Sc2SbBi in P63/mmc, at 1.5 GPa | hybrid DFT (HSE06) | D(E) averaged from about 0.2 eV below to about 0.2 eV above EF: 0.143 states/eV per atom
NiFeSe2 in #115 | rVV10 (remark: not the ground state; without LO-TO splitting) | top zone-centre optical mode: 289 cm^-1
BaBi2O4 in #12 | rev-vdW-DF2 | calculated band-gap energy: 2.7 eV
TiHfNbC3 in #44 | r2SCAN+SOC | volume per atom: 11 A^3/atom